DFT results

reaction Rh(acac)(CO)2* + O* → Rh(CO)2* + CH3C(O)2CHC(CH3)O* on Rh(100), acac: acetylacetonate by harmonic transition-state theory on RPBE//rev-vdW-DF2 (remark: only an estimate, as no saddle converged) => log10 k_fwd (s⁻¹ per site, unit coverages) at 200 °C -13.6, log10 k_fwd (s⁻¹ per site, unit coverages) at 300 °C -9.0, log10 k_fwd (s⁻¹ per site, unit coverages) at 400 °C -5.7, log10(k_rev/s⁻¹) at 300 °C, per site at unit coverages -4.1
the reaction Ru(Me-amd)2(CO)2* → Ru(CH3NC(CH3)NCH2)(Me-amd)(CO)2* + H* on Ru(10-15) precovered with 5.9 CH3 per nm², 1.69 nm² cell, Me-amd: N,N'-dimethylacetamidinate by harmonic transition-state theory on RPBE//rev-vdW-DF2 (remark: the layer rearranges into a higher form than its reference, and a lower one may exist; the search may have missed a lower arrangement of the layer; may be too fast, as any rise to the separated fragments isn't counted; the reactant is unbound in this method, so this means little) => decadic logarithm of the forward rate coefficient in s⁻¹ at 200 °C 4.6, decadic logarithm of the forward rate coefficient in s⁻¹ at 300 °C 6.2, decadic logarithm of the forward rate coefficient in s⁻¹ at 400 °C 7.3
the reaction Mo(C6H6)(CO)3* → Mo(C6H6)(CO)2* + CO* on Mo(110) precovered with 1.7 C6H6 per nm², 1.75 nm² cell by harmonic transition-state theory on RPBE//rev-vdW-DF2 (remark: the barrier may be too high, as the path starts above the reactants' lowest state; may be too fast, as any rise to the separated fragments isn't counted) => decadic logarithm of the forward rate coefficient in s⁻¹ at 200 °C 4.7, decadic logarithm of the forward rate coefficient in s⁻¹ at 300 °C 6.1, decadic logarithm of the forward rate coefficient in s⁻¹ at 400 °C 7.1, log₁₀ of the reaction probability per gas-surface collision at 300 °C, without blocking by the layer 0.0
the reaction Ir(acac)(CO)2* → Ir(acac)(CO)* + CO* on Ir(111) precovered with 11.2 Al per nm², 1.61 nm² cell, acac: acetylacetonate by harmonic transition-state theory on r2SCAN+rVV10//rev-vdW-DF2 (remark: the same calculation in rev-vdW-DF2 missed its lab check on clean surfaces' barriers; the surface itself rearranges; a bond is so stretched that an adsorbate may be little more than its pieces; the layer rearranges into a higher form than its reference, and a lower one may exist; it may split as it lands; the search may have missed a lower arrangement of the layer; a lower path, on which other bonds change too, may exist; DFT didn't follow the whole path; may be too fast, as any rise to the separated fragments isn't counted) => decadic logarithm of the forward rate coefficient in s⁻¹ at 200 °C 5.4, decadic logarithm of the forward rate coefficient in s⁻¹ at 300 °C 6.7, decadic logarithm of the forward rate coefficient in s⁻¹ at 400 °C 7.7